{"formula": "Sc4SeS3Cl4", "sg": "Fmm2", "xc": "LC-ωPBE", "remark": "doubtful: it includes the strain energy of another functional's geometry", "ΔE_mix vs. Pmmn ScSCl and Pmmn ScSeCl [meV/atom]": 4.098}
{"formula": "Sc2SeSCl2", "sg": "Pmm2, #25", "xc": "r2SCAN+rVV10", "ΔE_mix vs. Pmmn ScSCl and Pmmn ScSeCl [meV/atom]": 9.543}